* β-Si<sub>3</sub>N<sub>4</sub>(0001), surface coverage 6.0 NH<sub>2</sub> nm⁻² and 6.0 NH nm⁻², reaction N-H* + Hf(MeCp)2Me(OMe) → N-Hf(MeCp)2(OMe)* + CH4 (first ligand exchange), 1.50 nm² slab cell: transition-state theory on r²SCAN+rVV10 (remark: this method missed its lab check on barriers) log10 of the surface reaction rate constant in s⁻¹, starting from the adsorbed state, at 100 °C -7.1, log10 of the surface reaction rate constant in s⁻¹, starting from the adsorbed state, at 200 °C -3.0, log10 of the surface reaction rate constant in s⁻¹, starting from the adsorbed state, at 300 °C -0.3, log10 of the surface reaction rate constant in s⁻¹, starting from the adsorbed state, at 400 °C 1.6
* Nb at the bcc-Mo Σ17 (530)[001] symmetric tilt grain boundary, solute concentration at the boundary of 1 atom/0.87 nm²: DFT-PBEsol (remark: only its sign in r2SCAN was checked against measurements) Δ(2γ_int) per solute atom in the Rice-Wang model, solute in the as-cleaved position (negative = embrittling) 0.04 eV
* the reaction SiCl3CH3* → SiCl2CH3* + Cl* on Si-terminated PtSi(011) (axes b < a < c): harmonic transition-state theory on r²SCAN+rVV10//rev-vdW-DF2 (remark: the same calculation in rev-vdW-DF2 missed its lab check on barriers) log10(k<sub>f</sub>/s⁻¹) at 200 °C 5.2, log10(k<sub>f</sub>/s⁻¹) at 300 °C 6.5, log10(k<sub>f</sub>/s⁻¹) at 400 °C 7.3, log10(k<sub>rev</sub>/s⁻¹) at 300 °C, per site at unit coverages -7.6, base-10 logarithm of the reactive sticking coefficient at 300 °C -6.1
* amorphous indium gallium zinc oxide with an atomic ratio of In:Ga:Zn = 2:1:2, O atom (bonded to 2 In and 2 Zn; 3.41 Å from the defect) at interstitial H (charge -1; as H on metal; nearest metals Zn at 1.5 Å, Zn at 1.9 Å, Zn at 2.3 Å, In at 2.7 Å and Zn at 3.3 Å): LAK on r²SCAN geometries (remark: such values missed their lab check; a learned potential made the glass; usually not the lowest form at this charge; includes a lasting rearrangement of the glass) C_Q (e²qQ/h) of ¹⁷O -1.44 MHz
* atomic Cl adsorbed on Si-terminated NiSi2(111) precovered with 3.3 (EtCp) per nm², simulation cell of 1.54 nm² in the surface plane: r²SCAN+rVV10//rev-vdW-DF2 (remark: the same calculation in rev-vdW-DF2 missed its lab check on clean surfaces; the layer rearranges into a lower form than its reference; the search may have missed a lower arrangement of the layer) adsorbate binding energy (negative = attractive) -3.33 eV
* Si(100)-(2×1):F with F–Si–Si–F dimers, C atom (in CH3AlCl; bonded to 3 H and Al) of reacted AlMe2Cl (split into CH3AlClF (with F from the slab, on F) and CH3 (on Si)), coverage = 0.85/nm2: PBEsol ΔSCF on r²SCAN+rVV10 geometries (remark: not checked against measurements; other products may be lower) C 1s binding energy shift relative to C bonded to 3 H and Al in gas-phase AlMe2Cl -0.17 eV
* a-In-Zn-O (cation ratio In:Zn = 2:1), In atom (neighbours O at 2.04, 2.06, 2.14, 2.15 and 2.41 Å; nearest metal In at 3.07 Å; 5.38 Å from the defect) at an O vacancy (charge +1; the missing O was bonded to 4 In; nearest metals In at 2.0 Å, In at 2.3 Å, In at 2.4 Å, In at 2.8 Å and Zn at 3.7 Å): LAK on r²SCAN geometries (remark: a learned potential made the glass; the structure isn't a minimum in HSE06; it may ionize in a larger cell; this form is never the stable one in HSE06) local s spin magnetization inside the PAW sphere 0.002 electrons, p-orbital spin population in the atom's PAW sphere 0.001 electrons, d-projected spin population within the atomic PAW sphere 0.000 electrons
* H_i point defect near the interface of a-Al<sub>2</sub>O<sub>3</sub> on a-InGa<sub>3</sub>Zn<sub>2</sub>O<sub>8</sub>, depth of 4.1 Å in amorphous Al<sub>2</sub>O<sub>3</sub> from interface 2, 1 O neighbor(s) in charge state +1, 2 Al neighbor(s) in charge state -1: HISS (remark: one site in one model; one charge is only metastable; its depth differs with its charge; the same calculation in HSE06 missed its lab check) Fermi level above the amorphous InGa<sub>3</sub>Zn<sub>2</sub>O<sub>8</sub> VBM at which charge states +1 and -1 have equal formation energy 4.29 eV